First-principles data

Formula & System & Method & Remark & BE(Pd 3d5/2) relative to the Fermi edge with single-line experimental calibration [eV] & Binding energy offset of the palladium 3d5/2 photoemission peak from the substrate's own peak [eV] & Pd 3d5/2 CLS in the initial-state approximation, relative to the substrate peak [eV] & Pd 3d5/2 final-state shift vs. the substrate line [eV] \\
\hline
adsorbate-free Pd (111) facet & surface Pd atom (bonded to 9 Pd, and to 2 C of the adsorbate; 0.1 Å above the adsorbate-free surface's top heavy atom; one of 2 alike) beside reacted MgCp2 (split into C5H5Mg (on Pd) and C5H5 (on Pd)), coverage = 0.95/nm2 & r2SCAN ΔSCF on r2SCAN+rVV10 geometries & its lab check passed, but had no case like this; other products may be lower & 335.78 & 0.70 & 0.39 & 0.31 \\